First-principles data

Y3CrAl3Ge2 (yttrium chromium aluminum germanide) in P-62m
functional: r2SCAN
mean Bader charge on yttrium atoms: 1.55 e
mean Bader charge on chromium atoms: -0.89 e
mean Bader charge on aluminum atoms: 0.24 e
mean Bader charge on germanium atoms: -2.24 e